Formula  Space group  Functional  Result  measured
AgCaF6Gd  P-6, no. 174  r²SCAN  ρ 6.01 g/cm^3; formation energy ΔE_cp relative to the most competing phases -7 meV atom⁻¹; cohesive energy 5.23 eV/atom  -
BaCrO3  P4/mbm  r2SCAN+U  cell volume per atom 12.1 Å3/atom  -
Cd4ClRbS4  P3m1, no. 156  r²SCAN  net magnetic moment μ 0.00 μB/atom  -
RbOH·2H2O  P4mm  GGA-PBEsol  ρ 2.61 g/cm^3  -
(H3O)2LiAlF6  P-3m1  r2SCAN+rVV10  formation energy -2.19 eV/atom  -
Ba7I6O4  P-1, no. 2  r2SCAN+rVV10  net magnetic moment μ 0.00 μB/atom  -
Na2S2Zn  I-42d, no. 122  HSE  computed bandgap 3.51 eV  -
HNaO  I4/m, no. 87  GGA-PBE  ρ 1.91 g/cm^3; formation energy ΔE_cp relative to the most competing phases 21 meV atom⁻¹; cohesive energy 3.46 eV/atom  HNaO (Cmcm): density 2.03 g/cm³, cohesive energy 999.75 kJ/mol (enthalpy of atomisation at 298 K)